Computed values

| Crystal | Symmetry | Theory | Maximum e_33 over all directions [C/m²] | Maximum longitudinal piezoelectric strain constant [pC/N] | max. shear d coefficient [pC/N] | Absolute value of the hydrostatic piezoelectric charge coefficient [pC/N] | Largest longitudinal piezoelectric voltage constant [mV m/N] | Maximum thickness-mode electromechanical coupling coefficient k_t² [%] |
|---|---|---|---|---|---|---|---|---|
| MgGa2GeN4 | I-42m | r2SCAN | 0.55 | 1.9 | 4.2 | 0.0 | 22.5 | 1.0 |
| CuLa₃O₆ | Cmc2₁ | r2SCAN and HSE06 | 0.17 | 0.7 | 2.2 | 2.5 | 4.4 | 0.1 |